Simulation summary

| Compound | Symmetry | Case | Functional | Remark | DOS near E<sub>F</sub> (about ±0.4 eV) [states/eV per atom] |
|---|---|---|---|---|---|
| YB<sub>6</sub> | Pm-3m | Pb substitutional on Y, substitution level 1/8 | r²SCAN+SOC | - | 0.130 |
| Ti2Ag2Cu2AlGa | P-4m2 | - | AM05 | doubtful: the cells may differ in a second way, such as a distortion that only some of them made, so their differences needn't come from the stated change | 0.578 |
| Ag<sub>6</sub>InSn | P-6m2 | Bi substitutional on Sn, substitution level 1/6 | HSE06 | - | 0.252 |
| Ta<sub>2</sub>TiC<sub>3</sub> | Pmmm | N substitutional on C (site 2 of 4), 4.17% N doping | PBEsol | - | 0.312 |
| Ti<sub>4</sub>MoC<sub>5</sub> | R-3m | Zr substitutional on Ti (site 1 of 2), 25% Zr doping | OFR2 | - | 0.275 |
| VIr<sub>3</sub> | Pm-3m | In substitutional on Ir, substitution level 1/24 | LDA (VWN) | - | 0.739 |
| SnSi<sub>3</sub>C<sub>2</sub>Ge<sub>2</sub> | Pm | neutral missing Si atom (site 3 of 6), 32-atom supercell | r2SCAN | - | 0.149 |
| Ta2PdS6 | C2/m | N substituting for S (site 2 of 3), 1 in 18 | r²SCAN+D3(BJ) | - | 0.172 |
| Sc4Ga2CN | P-3m1 | neutral Ga-on-Sc antisite (next to 3 C), 32-atom cell | HSE06 | - | 0.306 |
| A15 Ti<sub>3</sub>Ir | - | Co substitutional on Ti, substitution level 1/24 | PBEsol | - | 1.217 |
| NbMn<sub>4</sub>P<sub>2</sub> | P4<sub>2</sub>/mnm | - | r²SCAN+rVV10 | - | 0.911 |
| MgAg<sub>4</sub>Al<sub>2</sub> | R-3m | Sn substitutional on Mg, substitution level 1/4 | HSE06 | - | 0.282 |
| pyrochlore Y<sub>2</sub>Ir<sub>2</sub>O<sub>7</sub> | - | Sb substitutional on Ir, substitution level 1/8 | optB88-vdW | - | 0.380 |
| CsKMgPb | Pm | Sb substituting for Pb, 1 in 12 | PBEsol | - | 0.233 |
| Y<sub>4</sub>Ni<sub>2</sub>InSn<sub>4</sub> | P-1 | neutral missing Y atom (16-fold site), 33-atom supercell | HSE06 | - | 0.383 |
| NbMo<sub>3</sub>S<sub>3</sub>Se<sub>5</sub> | Cm | - | rev-vdW-DF2 | - | 0.336 |